Calculated properties

Calculations on rhombohedral ordered CdTe$_{0.5}$Se$_{0.5}$ (space group R3m) with r2SCAN with spin–orbit coupling (remark: The undoped crystal's own electrons and holes change the coefficient by 10 μV/K or more up to 10¹⁸ per cm³ at 600 K and up to 10¹⁹ at 900 K, and the second set's often at heavier doping and lower temperature too. Those values, of which some even have their sign reversed, hang on the gap, and on giving electrons and holes the same relaxation time. r2SCAN usually makes a gap too narrow. HSE06 gives these bands a gap of 0.77 eV) yield a undoped Seebeck coefficient with scattering by density of states (300 K) of -704 μV/K, a undoped Seebeck coefficient with scattering by density of states (600 K) of -368 μV/K and a undoped Seebeck coefficient with scattering by density of states (900 K) of -253 μV/K.